DFT results

Compound, Symmetry, Functional, Result
GeAs4S8, No. 216, r²SCAN, atomic volume 22.8 A^3/atom
Dion–Jacobson RbSr2Nb3O10, -, r²SCAN, ΔE_hull 0.0 meV/atom; cohesive energy 6.31 eV per atom; theoretical density 4.93 g/cm^3